Computed values

Formula	System	Theory	Bond length averaged over the stretching bonds [angstrom]
hydroxyl-terminated α-Al₂O₃(0001) (15.3 μ-OH/nm²)	band of the O-H stretch of hydrogen-bonded OH bonded to two Al (the higher in wavenumber of 2 such; one mode per cell) at the reacting site before the step O-H* + O-HfCl3* → (O)2HfCl2* + HCl (earlier: HfCl4 binds at O-H and loses Cl as HCl), cell area 1.4 nm²	DFT-PBEsol	0.979